Simulation summary

| Formula | System | Functional | Remark | Result |
|---|---|---|---|---|
| beta-gallium sesquioxide | Au replacing Ga (Au_{Ga}), charge +1, spin 1/2, on the Ga site with 6 O at a mean 2.00 Å, about C1 symmetry | DD-PBE0 on HSE06 geometries | - | total net spin on gold atoms 0.40 electrons; total net spin on gallium atoms 0.00 electrons; total net spin on oxygen atoms 0.60 electrons |
| baddeleyite (zirconium(IV) oxide) | Au replacing Zr (Au_{Zr}), charge 0, spin 1/2, about C1 symmetry | HSE06 | this charge is never the stable one | total net spin on gold atoms 0.01 electrons; total net spin on oxygen atoms 1.02 electrons; total net spin on zirconium atoms -0.03 electrons |